{"compound": "YTiAl2O6", "space_group": "R3", "method": "r²SCAN", "lattice parameter along the a axis [Å]": 5.167, "unit-cell edge length c [Å]": 13.33}